Calculations on C16H2Br2F10N4 (#2) with r2SCAN+rVV10 yield an electrons per atom (filled shells, C 2p) of 2.2, a band centre from the valence band top (filled shells, C 2p) of -5.76 eV, an electrons per atom (filled shells, H 1s) of 0.7, a band centre from the valence band top (filled shells, H 1s) of -5.75 eV, an electrons per atom (filled shells, N 2p) of 3.5 and a band centre from the valence band top (filled shells, N 2p) of -3.48 eV.

Calculations on CaLaGa2 (#38) with DFT-r2SCAN yield an electrons per atom (filled shells, La 5d) of 2.1, a band centre from the Fermi level (filled shells, La 5d) of -1.46 eV, an electrons per atom (filled shells, La 4f) of 0.1, a band centre from the Fermi level (filled shells, La 4f) of -0.90 eV, an electrons per atom (filled shells, Ga 4s) of 1.2 and a band centre from the Fermi level (filled shells, Ga 4s) of -5.84 eV.

With DFT-r2SCAN, we obtain for SrSnS3 (#62) an electrons per atom (filled shells, Sn 5s) of 1.2, a band centre from the valence band top (filled shells, Sn 5s) of -7.97 eV, an electrons per atom (filled shells, Sn 5p) of 2.0, an electrons per atom (filled shells, S 3p) of 4.9 and a band centre from the valence band top (filled shells, S 3p) of -2.15 eV.

Calculations on Ni3S4 (C2/m) with DFT-r2SCAN yield an electrons per atom (filled shells, Ni 3d) of 8.5, a band centre from the Fermi level (filled shells, Ni 3d) of -2.72 eV, an electrons per atom (filled shells, S 3p) of 4.6 and a band centre from the Fermi level (filled shells, S 3p) of -4.15 eV.

With r2SCAN+rVV10, we obtain for C10H12N4O2SZn (#2) an electrons per atom (filled shells, N 2p) of 3.6, a band centre from the valence band top (filled shells, N 2p) of -4.87 eV, an electrons per atom (filled shells, H 1s) of 0.6, a band centre from the valence band top (filled shells, H 1s) of -6.12 eV, an electrons per atom (filled shells, S 3p) of 4.5 and a band centre from the valence band top (filled shells, S 3p) of -1.68 eV.

Calculations on Ca5Sn2Sb (#140) with DFT-r2SCAN yield an electrons per atom (filled shells, Sn 5s) of 1.6, a band centre from the valence band top (filled shells, Sn 5s) of -7.15 eV, an electrons per atom (filled shells, Sn 5p) of 4.1, a band centre from the valence band top (filled shells, Sn 5p) of -1.66 eV, an electrons per atom (filled shells, Sb 5s) of 1.8 and a band centre from the valence band top (filled shells, Sb 5s) of -9.14 eV.

Calculations on BaPd2Ag3 (P6/mmm) with DFT-r2SCAN yield an electrons per atom (filled shells, Ba 5p) of 6.0, a band centre from the Fermi level (filled shells, Ba 5p) of -13.54 eV, an electrons per atom (filled shells, Pd 4d) of 9.6, a band centre from the Fermi level (filled shells, Pd 4d) of -2.16 eV, an electrons per atom (filled shells, Ag 4d) of 9.9 and a band centre from the Fermi level (filled shells, Ag 4d) of -4.75 eV.

With DFT-r2SCAN, we obtain for BaPd4In2Sn (#166) an electrons per atom (filled shells, In 5p) of 2.1, a band centre from the Fermi level (filled shells, In 5p) of -2.80 eV, an electrons per atom (filled shells, Sn 5s) of 1.3, a band centre from the Fermi level (filled shells, Sn 5s) of -8.15 eV, an electrons per atom (filled shells, Sn 5p) of 2.5 and a band centre from the Fermi level (filled shells, Sn 5p) of -4.22 eV.

Calculations on Mg2MnVN4 (#31) with DFT-r2SCAN yield an electrons per atom (filled shells, Mn 3d) of 5.1, a band centre from the Fermi level (filled shells, Mn 3d) of -3.22 eV, an electrons per atom (filled shells, V 3d) of 3.2, a band centre from the Fermi level (filled shells, V 3d) of -3.86 eV, an electrons per atom (filled shells, N 2p) of 4.5 and a band centre from the Fermi level (filled shells, N 2p) of -3.56 eV.

With DFT-r2SCAN, we obtain for BaSrAgGe3 (#69) an electrons per atom (filled shells, Ba 5p) of 6.0, a band centre from the Fermi level (filled shells, Ba 5p) of -13.64 eV, an electrons per atom (filled shells, Ag 4d) of 9.8, a band centre from the Fermi level (filled shells, Ag 4d) of -5.37 eV, an electrons per atom (filled shells, Ge 4s) of 1.5 and a band centre from the Fermi level (filled shells, Ge 4s) of -8.66 eV.

With r2SCAN+U, we obtain for CaIn2CrF6 (#59) an electrons per atom (filled shells, In 5s) of 1.8, a band centre from the valence band top (filled shells, In 5s) of -2.82 eV, an electrons per atom (filled shells, In 5p) of 0.5, a band centre from the valence band top (filled shells, In 5p) of -4.72 eV, an electrons per atom (filled shells, Cr 3d) of 4.3 and a band centre from the valence band top (filled shells, Cr 3d) of -1.40 eV.

Calculations on KSiF5 (#44) with DFT-r2SCAN yield an electrons per atom (filled shells, K 3p) of 6.0, a band centre from the valence band top (filled shells, K 3p) of -9.15 eV, an electrons per atom (filled shells, Si 3p) of 0.6, a band centre from the valence band top (filled shells, Si 3p) of -3.84 eV, an electrons per atom (filled shells, F 2p) of 5.7 and a band centre from the valence band top (filled shells, F 2p) of -2.10 eV.